DFT results

Sc5Ni (C2/m, no. 12), pressurized to 4 GPa
functional: LDA
D(E) averaged from about 0.2 eV below to about 0.2 eV above E_F: 1.321 states/eV per atom

TaNbCo4 (F-43m, no. 216)
functional: r2SCAN
D(E) averaged from about 0.2 eV below to about 0.2 eV above E_F: 1.471 states/eV per atom

double perovskite Ba2CuOsO6, (001) biaxial strain, ε = -3%
functional: r2SCAN
D(E) averaged from about 0.2 eV below to about 0.2 eV above E_F: 0.549 states/eV per atom
DOS spin polarization near E_F: 62.46 %
largest atomic spin magnetic moment: 1.012 Bohr magnetons

Zr3SSe3Te2 (Cm)
functional: r2SCAN+rVV10
D(E) averaged from about 0.2 eV below to about 0.2 eV above E_F: 0.102 states/eV per atom

Ba2IrO4 (I4/mmm), +1.6% biaxial strain in the (100) plane
functional: rVV10
D(E) averaged from about 0.2 eV below to about 0.2 eV above E_F: 0.532 states/eV per atom

BaMg2Pd (Cmcm, no. 63)
functional: r2SCAN
remark: doubtful: the k-mesh, or the interpolation on it, may be too coarse
D(E) averaged from about 0.2 eV below to about 0.2 eV above E_F: 0.586 states/eV per atom

TaTi2S2Se4 (Cm), -1.5% biaxial strain in the (001) plane, other dimensions held
functional: HSE06+D3(BJ)
D(E) averaged from about 0.2 eV below to about 0.2 eV above E_F: 0.316 states/eV per atom

TiRuAs (P-62m, no. 189), in the unit cell of TiFeAs
functional: OFR2
D(E) averaged from about 0.2 eV below to about 0.2 eV above E_F: 0.667 states/eV per atom

SnHfMoS6 (P3m1, no. 156)
functional: HSEsol+SOC
D(E) averaged from about 0.2 eV below to about 0.2 eV above E_F: 0.160 states/eV per atom

CrPt4PdP (P4/mmm)
functional: HSE06
D(E) averaged from about 0.2 eV below to about 0.2 eV above E_F: 0.403 states/eV per atom
DOS spin polarization near E_F: 68.50 %
largest atomic spin magnetic moment: 3.461 Bohr magnetons

Y2Pd3ZnSi4 (P-4m2, no. 115), (001) biaxial strain, ε = -1%
functional: r2SCAN+D3(BJ)
D(E) averaged from about 0.2 eV below to about 0.2 eV above E_F: 0.291 states/eV per atom
average in-plane stress (tensile positive): -0.332 GPa

Pt2CoAl3 (P4/mmm, no. 123)
functional: r2SCAN-L
D(E) averaged from about 0.2 eV below to about 0.2 eV above E_F: 0.556 states/eV per atom